{"formula": "La3RuTe", "sg": "#62", "xc": "r²SCAN+rVV10", "average atomic basin volume of lanthanum from Bader analysis [Å^3]": 26.1, "average atomic basin volume of ruthenium from Bader analysis [Å^3]": 31.6, "average atomic basin volume of tellurium from Bader analysis [Å^3]": 40.8}
{"formula": "Au3GaSn2", "sg": "#139", "xc": "DFT-r2SCAN", "mean Bader charge on gold atoms [e]": -0.74, "mean Bader charge on gallium atoms [e]": 0.64, "mean Bader charge on tin atoms [e]": 0.79}
{"formula": "BaAcBS4", "sg": "#11", "xc": "DFT-r2SCAN", "minimum boron–sulfur bond distance d_min [angstrom]": 1.93, "minimum actinium–sulfur bond distance d_min [angstrom]": 2.94, "minimum barium–sulfur bond distance d_min [angstrom]": 3.18}
{"formula": "C14H9IN2", "sg": "#2", "xc": "r²SCAN+rVV10 shifted to the HSE06 gap", "static refractive index n(0)": 1.97, "electronic part of the relative permittivity (ε_el)": 3.90, "refractive index at 589 nm": 2.13, "optical birefringence (λ → ∞)": 0.700, "birefringence Δn at 589 nm": 0.977, "photon energy at which the direct absorption coefficient reaches 1 μm⁻¹ [eV]": 2.89}
{"formula": "La2AgZn4Ge3", "sg": "P-4m2", "xc": "DFT-r2SCAN", "N(E_F) [per eV per atom]": 0.20}
{"formula": "TaMnCo4", "sg": "#216", "xc": "DFT-r2SCAN", "atomic volume [Å^3/atom]": 12.3}
{"formula": "ScMnRh2", "sg": "#123", "xc": "DFT-r2SCAN", "fractional change in magnetic moment per fractional change in volume": 0.41, "bulk modulus (K) [GPa]": 159}
{"formula": "La2Pd2Cu", "sg": "#71", "xc": "DFT-r2SCAN", "wavelength of the dip in reflectivity [nm]": 510, "reflectance at the dip [%]": 43}
{"formula": "K2VBr5", "sg": "#5", "xc": "r²SCAN+U+rVV10", "net spin moment [μ_B/atom]": 0.00}
{"formula": "Sr2ThHfP4", "sg": "#10", "xc": "DFT-HSE06", "calculated minimum direct band gap [eV]": 0.23, "calculated band gap with SOC [eV]": 0.18, "calculated lowest direct bandgap including spin-orbit interaction [eV]": 0.18}
{"formula": "RbZnPO4", "sg": "#4", "xc": "DFT-r2SCAN", "formation energy from the elements [eV/atom]": -2.31}
{"formula": "BaNiRhP2", "sg": "#119", "xc": "DFT-r2SCAN", "magnitude of C_Q(Ni) [MHz]": 7.55, "highest Ni NQR frequency [MHz]": 3.77, "V_zz at the Rh nucleus [×10²¹ V/m²]": 2.14, "EFG asymmetry parameter η at the Rh site": 0.00, "V_zz at the P nucleus [×10²¹ V/m²]": -0.38, "EFG asymmetry parameter η at the P site": 0.40}
{"formula": "C14H11NO3S", "sg": "P-1", "xc": "r²SCAN+rVV10", "N 2p electron count per atom (filled states)": 3.6, "occupied N 2p band center relative to the valence band maximum [eV]": -6.10, "S 3p electron count per atom (filled states)": 3.7, "occupied S 3p band center relative to the valence band maximum [eV]": -3.44}
{"formula": "YScIn6", "sg": "#123", "xc": "DFT-r2SCAN", "elastic tensor component C11 [GPa]": 98.5, "elastic tensor component C12 [GPa]": 43.9, "elastic tensor component C13 [GPa]": 43.3, "elastic tensor component C33 [GPa]": 99.6, "elastic tensor component C44 [GPa]": 25.1, "elastic tensor component C66 [GPa]": 24.7}
{"formula": "Pt12ZnSn3", "sg": "#123", "xc": "DFT-r2SCAN", "remark": "metallic, and in good metals electrons carry most of the heat", "ratio of bulk modulus to shear modulus": 3.04, "longitudinal sound velocity v_L [km s⁻¹]": 4.24, "S-wave velocity V_S [km s⁻¹]": 2.02, "average sound speed v_avg [km s⁻¹]": 2.28, "T_D [K]": 270, "glass limit of κ_lat [W/m·K]": 0.73}
{"formula": "Sc3ZrC2Te2", "sg": "#156", "xc": "DFT-r2SCAN", "V_zz at the Zr nucleus [×10²¹ V/m²]": 2.37, "EFG asymmetry parameter η at the Zr site": 0.00, "magnitude of C_Q(Zr) [MHz]": 10.1, "highest Zr NQR frequency [MHz]": 3.02}